DFT results

zinc-blende indium monophosphide (F-43m), hydrogen in an interstitial position neighboring a cadmium substitutional on indium, q = 0, C3v / RPBE at r2SCAN's lattice / bond length H-P (at the defect, 64-site cell, one k-point): 1.420 Å